{"formula": "yttrium chloride (YCl)", "sg": "R-3m, #166", "case": "free-standing 2D crystal, 2-layer stack", "xc": "r²SCAN+rVV10", "near-Fermi-level density of states (DOS, window half-width ≈ 0.2 eV) [states/eV per atom]": 1.799}
{"formula": "GaAlIn4Sc2N8", "sg": "Amm2, #38", "xc": "DFT-PBE", "remark": "doubtful", "hole effective mass (harmonic mean over directions) [mₑ]": 0.763}
{"formula": "Al2Sc2GaYN6", "sg": "C2, #5", "xc": "mBJ", "calculated bandgap energy [eV]": 2.2}
{"formula": "potassium bismuth sulfide (K3BiS4)", "sg": "Cmc21, #36", "xc": "DFT-PBE", "calculated bandgap energy [eV]": 1.2}
{"formula": "(11-20)-oriented InTi2C MAX phase surface", "case": "film 7.8 angstroms in thickness", "xc": "DFT-PBE", "near-Fermi-level density of states (DOS, window half-width ≈ 0.2 eV) [states/eV per atom]": 0.877}
{"formula": "niobium selenide (NbSe2)", "case": "substitutional As impurity at the Se site (As_{Se}) in a sheet, with 4.17% arsenic and -0.75% equibiaxial strain in the sheet plane", "xc": "DFT (LDA)", "near-Fermi-level density of states (DOS, window half-width ≈ 0.4 eV) [states/eV per atom]": 0.704}
{"formula": "ZnS", "case": "(10-10) film, about 13 Å thick, with Se for the outermost S", "xc": "HSE06@PBE", "conduction band minimum below the vacuum level [eV]": 3.5}
{"formula": "claudetite (As2O3)", "case": "free-standing 2D crystal, 1L nanosheet", "xc": "r²SCAN+rVV10", "remark": "doubtful: it includes the strain energy of another functional's geometry", "formation energy [eV/atom]": -1.2}
{"formula": "sodium aluminum germanide (NaAlGe)", "sg": "P4/nmm, #129", "case": "(100) surface, film 12.4 angstroms in thickness", "xc": "optB86b-vdW", "E_vac − EF [eV]": 3.4}
{"formula": "(010)-oriented monoclinic HfO2 surface", "case": "film 10.4 angstroms in thickness", "xc": "revPBE", "ionization energy [eV]": 3.3}
{"formula": "tungsten molybdenum silicide (W2MoSi6)", "sg": "Fmmm, #69", "case": "neutral W-site vacancy (V_{W}), simulation box of 27 atoms", "xc": "r²SCAN+SOC", "near-Fermi-level density of states (DOS, window half-width ≈ 0.4 eV) [states/eV per atom]": 0.144}
{"formula": "SnGeSSe", "sg": "P21/m, #11", "case": "free-standing 2D crystal, 1L nanosheet", "xc": "PET-OMat-S (machine-learned potential)", "remark": "doubtful: it includes the strain energy of another functional's geometry", "formation energy [eV/atom]": -0.3}